the reaction Hdmpd* → dmpd* + H* on Ru(10-11) (Hdmpd: 2,4-dimethyl-1,3-pentadiene, dmpd: 2,4-dimethylpentadienyl) was studied in harmonic transition-state theory on r2SCAN+rVV10//rev-vdW-DF2 (remark: the same calculation in rev-vdW-DF2 missed its lab check on barriers), where its log10 of the forward rate constant in s⁻¹ at 200 °C equals 10.0, its log10 of the forward rate constant in s⁻¹ at 300 °C equals 10.5, its log10 of the forward rate constant in s⁻¹ at 400 °C equals 10.9, its base-10 logarithm of the per-site reverse rate constant in s⁻¹ at 300 °C and unit coverages equals 3.0 and its log10 of the reactive sticking coefficient at 300 °C equals 0.0.